Calculated properties

amorphous InGaZnO4, O atom (bonded to 2 Ga and 1 Zn; 3.82 Å from the defect) at an O vacancy (charge 0; the missing O was bonded to 2 Ga and 1 Zn; nearest metals Ga at 1.6 Å, Ga at 1.6 Å, Zn at 2.0 Å, Zn at 3.8 Å and In at 3.8 Å) by r2SCAN meta-GGA (remark: such values missed their lab check; a learned potential made the glass) => ¹⁷O quadrupolar coupling constant C_Q 4.16 MHz, EFG asymmetry parameter η 0.81